{"compound": "non-crystalline InGaZnO₄ formed by cooling at 270 kelvin per picosecond", "system": "Ga atom (neighbours O at 1.81, 1.84 and 1.94 Å; H at 1.54 Å; nearest metal In at 2.94 Å; 1.54 Å from the defect) at an O vacancy holding one H (charge -1; as H on metal; the missing O was bonded to 2 In and 1 Ga; nearest metals In at 1.8 Å, Ga at 2.1 Å, In at 2.4 Å, In at 3.5 Å and Ga at 3.5 Å)", "method": "HSE06 ΔSCF on r²SCAN geometries", "remark": "not checked against measurements; a learned potential made the glass; it may ionize in a larger cell; metals trap two of the electrons, and in HSE06 such forms are almost never as stable as charge +1; without the cell's charged background, about 0.2 eV higher per unit of positive charge", "Ga 2p BE shift vs. mean Ga BE of the defect-free film [eV]": -0.42}